crystal	case	functional	remark	result
non-crystalline SiO$_{2}$ carrying 4.1 Si-CH$_{3}$ terminations per nm² of surface	C atom (in C2H4O2; bonded to 3 H and C) of reacted acetic acid (turned into C3H7O2 (with CH3 from the slab, on Si)), coverage 0.69 per nm²	r2SCAN+rVV10	one small patch, and a learned potential made the glass; other products may be lower	C–H bond length 1.09 angstrom; d(C–C) 1.51 angstrom; height z (z = 0 at the top heavy atom of the adsorbate-free surface) 0.7 angstrom
bare (0001) face of ruthenium	reaction OctSH → C8H17S* + H* (by C-H scission; OctSH = 1-octanethiol), 1.57 nm² cell	RPBE//r2SCAN+rVV10	r2SCAN+rVV10 missed its lab check on barriers	transition-state energy relative to the separated reactants 0.84 eV
hydroxylated (0001) surface of hexagonal La$_{2}$O$_{3}$ with 10.0 OH groups per nm²	reaction aniline → NHPh* + H* (by N-H scission), 1.20 nm² cell	r2SCAN+rVV10	not checked against measurements; the product is barely a minimum; the slab has a lower form; the surface has many forms, and lower ones may exist	adsorbed-product state energy with respect to the isolated reactants -0.76 eV
Cu on Au(111) in pseudomorphic registry	1 monolayer	r2SCAN+rVV10	-	WF 4.54 eV; shortest interfacial bond length to substrate Au 2.62 angstrom; Bader charge q per atom, first atomic layer 0.14 e; magnitude of the Hirshfeld spin population N↑ − N↓ per atom in the top layer 0.00 μB; top-layer ε$_{d}$ relative to E$_{F}$ -2.15 eV